Simulation summary

r²SCAN+rVV10 on rev-vdW-DF2 geometries predicts that an ordered monolayer of the thiol C11H24OS (R-SH → RS* + H*, R = 11-hydroxyundecyl, H* on a surface anion) on unmodified GaN (10$\bar{1}$0) surface (4.06 molecules per nm², 2 per cell) (remark: not checked against measurements) has a monolayer formation energy per molecule from the uncoated substrate and the vapor (negative values favorable) of -3.91 eV.
rev-vdW-DF2 gives an ordered monolayer of the thiol C10H5F17S (R-SH → RS* + H*, R = 1H,1H,2H,2H-perfluorodecyl, H* on a surface anion) on uncoated rutile-phase TiO$_{2}$(110) (2.09 molecules per nm², 2 per cell) (remark: not checked against measurements; sensitive to the slab's thickness) a monolayer formation energy per molecule from the uncoated substrate and the vapor (negative values favorable) of -1.59 eV and a monolayer formation energy per unit area from the uncoated surface and the gas (negative if favourable) of -3.3 eV/nm².
BEEF-vdW on rev-vdW-DF2 geometries predicts that an ordered monolayer of the phosphonic acid C11H26NO3P (R-PO(OH)2 → RPO3H* + H*, R = 11-aminoundecyl, H* on a surface anion) on uncoated rutile-phase SnO$_{2}$(110) (4.66 molecules per nm², 2 per cell) (remark: not checked against measurements; sensitive to the slab's thickness; not every molecule is bonded to the surface; a proton has passed between the heads, so the equation gives their average form) has a monolayer formation energy per molecule from the uncoated substrate and the vapor (negative values favorable) of -2.80 eV.
BEEF-vdW on rev-vdW-DF2 geometries predicts that an ordered monolayer of the amine C12H27N (R-NH2 → RNH2*, R = dodecyl) on clean β-Ga$_{2}$O$_{3}$(010) (2.91 molecules per nm², 2 per cell) (remark: not checked against measurements; the uncoated surface has a lower, rebuilt form; includes a rearrangement of the surface) has a monolayer formation energy per molecule from the uncoated substrate and the vapor (negative values favorable) of -2.15 eV.
optB88-vdW on rev-vdW-DF2 geometries gives an ordered monolayer of the phosphonic acid C18H39O3P (R-PO(OH)2 → RPO3* + H2, R = octadecyl) on clean Al(111) single-crystal surface (4.84 molecules per nm², 1 per cell) (remark: not checked against measurements; a thicker slab binds a little more weakly; the molecules pull a cation off the surface, and may etch it) a monolayer formation energy per molecule from the uncoated substrate and the vapor (negative values favorable) of -6.33 eV.
BEEF-vdW on rev-vdW-DF2 geometries gives an ordered monolayer of the amine C4H11N (R-NH2 → RNH2*, R = butyl) on bare hexagonal La2O3(0001) (3.74 molecules per nm², 2 per cell) (remark: not checked against measurements) a monolayer formation energy per molecule from the uncoated substrate and the vapor (negative values favorable) of -0.70 eV.
BEEF-vdW on rev-vdW-DF2 geometries gives an ordered monolayer of the sulfonic acid C8H18O3S (R-SO3H → RSO3* + H*, R = octyl, H* on a surface anion) on bare tetragonal SrTiO3(001), SrO-ended (2.2 molecules per nm², 2 per cell) (remark: not checked against measurements) a monolayer formation energy per molecule from the uncoated substrate and the vapor (negative values favorable) of -3.35 eV.
r²SCAN+rVV10 on rev-vdW-DF2 geometries gives an ordered monolayer of the alkyne C20H38 (R-C≡CH → RCC* + ½ H2, R = octadecyl) on clean Ni(111) single-crystal surface (5.5 molecules per nm², 2 per cell) (remark: not checked against measurements) a monolayer formation energy per molecule from the uncoated substrate and the vapor (negative values favorable) of -3.46 eV and a work function of the bare surface of 5.01 eV.
r²SCAN+rVV10 on rev-vdW-DF2 geometries gives an ordered monolayer of the carboxylic acid C7H6O2 (R-COOH → RCOO* + ½ H2, R = phenyl) on bare θ-TaN(0001), ending in Ta (4.48 molecules per nm², 2 per cell) (remark: not checked against measurements; the uncoated surface has a lower, rebuilt form; a carboxylate has bent over, and binds through its carbon too; a packing with broken molecules is lower, so the layer may not last) a monolayer formation energy per molecule from the uncoated substrate and the vapor (negative values favorable) of -3.69 eV.
r²SCAN+rVV10 on rev-vdW-DF2 geometries predicts that an ordered monolayer of the silanetriol C11H26O4Si (O-H* + R-Si(OH)3 → O-Si(OH)2R* + H2O, R = 11-hydroxyundecyl) on fully OH-capped 4H-SiC(0001) surface, one OH per topmost Si (4.07 molecules per nm², 1 per cell) (remark: not checked against measurements; on the hexagonally stacked one of this polytype's two terraces; the silanes aren't cross-linked) has a monolayer formation energy per molecule from the uncoated substrate and the vapor (negative values favorable) of -1.42 eV.
r²SCAN+rVV10 on rev-vdW-DF2 geometries gives an ordered monolayer of the phosphonic acid C11H26NO3P (R-PO(OH)2 → RPO3H* + H*, R = 11-aminoundecyl, H* on a surface anion) on bare monoclinic WO3(001) (3.69 molecules per nm², 2 per cell) (remark: not checked against measurements; protons moved, so the layer isn't quite the equation's product) a monolayer formation energy per molecule from the uncoated substrate and the vapor (negative values favorable) of -2.98 eV.
BEEF-vdW on rev-vdW-DF2 geometries predicts that an ordered monolayer of the thiol C8H18S (R-SH → RS* + ½ H2, R = octyl) on bare WC(0001), ending in W (4.55 molecules per nm², 1 per cell) (remark: not checked against measurements) has a monolayer formation energy per molecule from the uncoated substrate and the vapor (negative values favorable) of -2.49 eV and a work function of the bare surface of 5.09 eV.
BEEF-vdW on rev-vdW-DF2 geometries predicts that an ordered monolayer of the alkyne C20H38 (R-C≡CH → RCC* + ½ H2, R = octadecyl) on unmodified TiN (100) surface (3.74 molecules per nm², 1 per cell) (remark: not checked against measurements) has a monolayer formation energy per molecule from the uncoated substrate and the vapor (negative values favorable) of -1.37 eV and a work function of the bare surface of 3.15 eV.
BEEF-vdW on rev-vdW-DF2 geometries predicts that an ordered monolayer of the sulfonic acid C6H6O3S (R-SO3H → RSO3* + ½ H2, R = phenyl) on clean Ta(110) single-crystal surface (4.35 molecules per nm², 2 per cell) (remark: not checked against measurements) has a monolayer formation energy per molecule from the uncoated substrate and the vapor (negative values favorable) of -2.51 eV and a work function of the bare surface of 5.00 eV.
r²SCAN+rVV10 on rev-vdW-DF2 geometries gives an ordered monolayer of the carboxylic acid C13H23F3O2 (R-COOH → RCOO* + ½ H2, R = 12,12,12-trifluorododecyl) on clean Ag(111) single-crystal surface (4.63 molecules per nm², 1 per cell) (remark: not checked against measurements) a monolayer formation energy per molecule from the uncoated substrate and the vapor (negative values favorable) of -1.47 eV and a work function of the bare surface of 4.53 eV.
optB88-vdW on rev-vdW-DF2 geometries predicts that an ordered monolayer of the alkyne C10H18 (Ge-H* + R-C≡CH → Ge-CH=CHR*, R = octyl) on H–Ge(111) (one H on each surface Ge) (3.61 molecules per nm², 1 per cell) (remark: not checked against measurements) has a monolayer formation energy per molecule from the uncoated substrate and the vapor (negative values favorable) of -2.77 eV.
r²SCAN+rVV10 on rev-vdW-DF2 geometries predicts that an ordered monolayer of the amine C6H7N (R-NH2 → RNH2*, R = phenyl) on bare Rh(111) (4.6 molecules per nm², 2 per cell) (remark: not checked against measurements; not every molecule is bonded to the surface) has a monolayer formation energy per molecule from the uncoated substrate and the vapor (negative values favorable) of -1.26 eV.
rev-vdW-DF2 gives an ordered monolayer of the amine C6H7N (R-NH2 → RNH2*, R = phenyl) on adsorbate-free W$_{2}$N(001) (tetragonal, β-Mo$_{2}$N prototype) (3.64 molecules per nm², 2 per cell) (remark: not checked against measurements; the uncoated surface has a lower, rebuilt form; a ring has leant over, and binds through its carbons) a monolayer formation energy per molecule from the uncoated substrate and the vapor (negative values favorable) of -2.03 eV and a monolayer formation energy per unit area from the uncoated surface and the gas (negative if favourable) of -7.4 eV/nm².
rev-vdW-DF2 gives an ordered monolayer of the carboxylic acid C11H5F17O2 (R-COOH → RCOO* + ½ H2, R = 1H,1H,2H,2H-perfluorodecyl) on bare CoSi2(111), ending in a Si-Co-Si trilayer (2.34 molecules per nm², 2 per cell) (remark: not checked against measurements) a monolayer formation energy per molecule from the uncoated substrate and the vapor (negative values favorable) of -1.61 eV, a monolayer formation energy per unit area from the uncoated surface and the gas (negative if favourable) of -3.8 eV/nm² and a work function of the bare surface of 5.31 eV.
optB88-vdW on rev-vdW-DF2 geometries predicts that an ordered monolayer of the phosphonic acid C18H39O3P (R-PO(OH)2 → RPO3H* + H*, R = octadecyl, H* on a surface anion) on uncoated rutile-phase GeO$_{2}$(110) (2.8 molecules per nm², 1 per cell) (remark: not checked against measurements; sensitive to the slab's thickness) has a monolayer formation energy per molecule from the uncoated substrate and the vapor (negative values favorable) of -5.07 eV.
r²SCAN+rVV10 on rev-vdW-DF2 geometries gives an ordered monolayer of the alcohol C12H26O (R-OH → RO* + H*, R = dodecyl, H* on a surface anion) on unmodified MgO (100) surface (3.25 molecules per nm², 2 per cell) (remark: not checked against measurements; protons moved, so the layer isn't quite the equation's product) a monolayer formation energy per molecule from the uncoated substrate and the vapor (negative values favorable) of -1.71 eV.
optB88-vdW on rev-vdW-DF2 geometries predicts that an ordered monolayer of the carboxylic acid C19H38O2 (R-COOH → RCOO* + H*, R = octadecyl, H* on a surface anion) on bare RuO2(110) (2.55 molecules per nm², 1 per cell) (remark: not checked against measurements; r2SCAN+rVV10's magnetism here may be an artefact; without spin, though the layer may be magnetic) has a monolayer formation energy per molecule from the uncoated substrate and the vapor (negative values favorable) of -4.76 eV.
BEEF-vdW on rev-vdW-DF2 geometries predicts that an ordered monolayer of the carboxylic acid C5H10O2 (R-COOH → RCOO* + ½ H2, R = butyl) on clean Ti(0001) single-crystal surface (4.49 molecules per nm², 1 per cell) (remark: not checked against measurements; r2SCAN+rVV10's magnetism here may be an artefact; a carboxylate has bent over, and binds through its carbon too; without spin, though the layer may be magnetic) has a monolayer formation energy per molecule from the uncoated substrate and the vapor (negative values favorable) of -4.53 eV.
optB88-vdW on rev-vdW-DF2 geometries predicts that an ordered monolayer of the thiol C6HF5S (R-SH → RS* + ½ H2, R = pentafluorophenyl) on clean W(110) single-crystal surface (3.54 molecules per nm², 2 per cell) (remark: not checked against measurements; a packing with broken molecules is lower, so the layer may not last) has a monolayer formation energy per molecule from the uncoated substrate and the vapor (negative values favorable) of -2.71 eV.